AgCl$_2$Li in Pmn2$_1$, no. 31; PET-MAD-S 1.6+D3(BJ) (machine-learned potential); formation energy -1.36 eV per atom
Ge$_3$Si in P3m1, no. 156, uniaxially strained by -0.5% along [0001]; PW91; computed band gap 0.00 eV
MoSe$_2$, nanosheet, uniaxially strained in-plane by +0.5%, normal to a shortest lattice vector; PET-OMAD-S (machine-learned potential); lowest optical phonon at the zone centre (negative if imaginary) 162.2 cm⁻¹
Bi$_2$O$_6$Zn in P4$_2$/mnm, no. 136; GGA-PBE (remark: doubtful); formation energy -0.84 eV per atom
Nb2Ge in P-3m1; PET-OMat-S (machine-learned potential); formation energy 0.00 eV per atom
Hg$_3$S$_2$Se in P3m1, no. 156, under 2 GPa; Stillinger-Weber (force field); lowest optical phonon at the zone centre (negative if imaginary) 42.03 cm⁻¹
Cu2Al3 in P-3m1, +1.6% biaxial strain in the (0001) plane, other dimensions held; PET-OMat-S (machine-learned potential); lowest optical phonon at the zone centre (negative if imaginary) 101.9 cm⁻¹
Co$_7$Pd$_6$Pt in P4/mmm, no. 123, under 8 GPa; EAM (force field); volume 12.6 Å³ per atom
Na6CS in P-6m2; GGA-PBE (remark: doubtful: it includes the strain energy of another functional's geometry); formation energy 0.13 eV per atom
Mo$_2$N$_3$W in P$\bar{3}$m1, no. 164, uniaxially strained by -2% along [1$\bar{1}$00]; MACE-MPA-0 (machine-learned potential); volume 9.9 Å³ per atom
PbFCl-type ClLaO; GGA-PBE; mean electron effective mass 0.89 electron masses
InSb2AlN4 in P-4m2; MACE-MPA-0 (machine-learned potential); formation energy 0.15 eV per atom
AlB3Sb4 in P-43m, +2.25% shear strain between [001] and [110]; revTPSS; energy relative to the unstrained cell 1.997 meV/atom; shear stress 1.409 GPa
paraelectric LiO$_3$Ta; GGA-PBE (remark: doubtful: it includes the strain energy of another functional's geometry); formation energy -2.78 eV per atom [experiment: LiO3Ta (hexagonal, R3c): formation enthalpy = -1419.2 kJ/mol (298 K)]
K2PtCl4 in P4/mmm; r²SCAN+rVV10; formation energy -1.61 eV per atom [experiment: formation enthalpy = -254.7 kcal/mol (298 K)]
F$_6$K$_2$MnNa in I4/mmm, no. 139, (001) in-plane biaxial strain of +1.2%; MACE-MPA-0 (machine-learned potential); volume 15.7 Å³ per atom